DFT results

1. freestanding (110)-oriented film of GeO2 in the α-PbO2 structure (Pbcn, 4 cation layers thick), indexing cell 4.3 Å × 5.3 Å × 4.8 Å, HF uptake of 2 per 33 Å² per side: r2SCAN+rVV10 (remark: not checked against measurements) average cation–F bond length for surface F coordinated to 1 cation 1.77 Å, mean QTAIM charge of surface fluorine bonded to 1 cation -0.73 e, avg. bond length of surface O (CN = 3) 1.89 Å, average Bader charge on surface O atoms bonded to 3 cations -1.29 e, mean d(M–OH) for surface OH bonded to 2 cations 1.91 Å, mean Bader charge of surface μ_2-OH -0.59 e